Calculated properties

LuFe<sub>2</sub>Pb<sub>2</sub> in I4/mmm, No. 139 was studied in SevenNet-0 (machine-learned potential) (remark: doubtful: it relaxed to a cell whose proportions differ from the given one's by over 8%; without LO-TO splitting), where its highest Γ-point phonon frequency equals 229 cm^-1.
Within r2SCAN, K<sub>3</sub>W<sub>4</sub>O<sub>12</sub> in Im-3m, No. 229 (at p = 12 GPa) is found to have a volume per atom of 11.8 Å3/atom.
Mo (molybdenum) in Im-3m, No. 229 was studied in LDA (VWN), where its density of states within about 0.2 eV of the Fermi energy equals 0.634 states/eV per atom and its Fermi-surface average of v<sub>F</sub> equals 7.826 10⁵ m/s.
Sc2InGaO6 in P-6m2 was studied in LDA, where its calculated E<sub>g</sub>^dir equals 2.658 eV.
Within revTPSS, Co<sub>3</sub>NiGeSi<sub>3</sub> in R3, No. 146 (+2% biaxial strain parallel to (0001), zero out-of-plane strain) is found to have a density of states within about 0.2 eV of the Fermi energy of 0.401 states/eV per atom.
Within PBEsol, CeAsO4 in I41/a is found to have a formation energy from the elements of -2.34 eV per atom.
KRbSn<sub>2</sub>O<sub>3</sub> in R-3m, No. 166 (+1.6% biaxial strain parallel to (0001), zero out-of-plane strain) was studied in LDA, where its calculated E<sub>g</sub>^dir equals 0.916 eV.
Within MACE-MPA-0 (machine-learned potential), Mg<sub>2</sub>AsI in R3m, No. 160 (under uniaxial strain of +1.5% in the [11-20] direction) (remark: without LO-TO splitting) is found to have a highest Γ-point phonon frequency of 323 cm^-1.